DFT results

- Li2YPd2 in P4/mmm: r2SCAN density 5.92 g/cm³, energy above competing phases 18 meV/atom, cohesive energy 3.66 eV/atom, states at Fermi level 0.36 per eV per atom
- Cs3Ga2BTe2S4 in P-1: r2SCAN+rVV10 density 3.52 g/cm³, energy above competing phases 84 meV/atom, cohesive energy 3.67 eV/atom
- LiTl11Pa4F32 in Amm2: PBE0 density 6.85 g/cm³, energy above competing phases 12 meV/atom
- CaBi2O4 in C2/m: r2SCAN+rVV10 density 7.40 g/cm³, energy above competing phases 27 meV/atom, cohesive energy 4.57 eV/atom
- ThZr5C2N4 in P21/m: r2SCAN density 8.01 g/cm³, cohesive energy 7.32 eV/atom, states at Fermi level 0.244 per eV per atom
- Ag2SiSe3 in Cmc21: r2SCAN+rVV10 density 5.51 g/cm³, energy above competing phases 40 meV/atom, cohesive energy 3.50 eV/atom
- ZrMo3O8 in P3m1: r2SCAN density 6.06 g/cm³, energy above competing phases 41 meV/atom, cohesive energy 6.25 eV/atom
- Sc12Co2RuSnSi2 in Immm: r2SCAN density 4.26 g/cm³, energy above competing phases -11 meV/atom, cohesive energy 4.78 eV/atom, states at Fermi level 0.41 per eV per atom
- CeNbO4 in I41/amd: r2SCAN density 5.10 g/cm³, energy above competing phases 81 meV/atom, cohesive energy 6.93 eV/atom
- CdZnPBr in Pna21: r2SCAN density 4.50 g/cm³, energy above competing phases 22 meV/atom
- Chevrel-phase Mo3Se4: r2SCAN density 6.44 g/cm³, energy above competing phases 38 meV/atom, cohesive energy 4.46 eV/atom, states at Fermi level 0.49 per eV per atom; vs experimental value: density = 6.81 g/cm³ (rhombohedral Chevrel phase)
- Ba3(P2S6)S in P63: r2SCAN+rVV10 density 3.23 g/cm³, energy above competing phases 193 meV/atom, cohesive energy 4.33 eV/atom
- Bi31TcAs16TeS31 in Pm: r2SCAN+rVV10 density 7.17 g/cm³, energy above competing phases 48 meV/atom, cohesive energy 3.18 eV/atom, states at Fermi level 0.00 per eV per atom
- Li2HfN2 in P-3m1: r2SCAN density 7.40 g/cm³, energy above competing phases -111 meV/atom, cohesive energy 5.20 eV/atom
- alpha-Ti(HPO4)2·H2O: r2SCAN+rVV10 density 2.72 g/cm³, energy above competing phases -15 meV/atom, cohesive energy 5.06 eV/atom; vs experimental value: density = 2.61 g/cm³ (α)
- LiCuMgSiSe4 in I-4: r2SCAN+rVV10 density 4.09 g/cm³, energy above competing phases 22 meV/atom, cohesive energy 3.77 eV/atom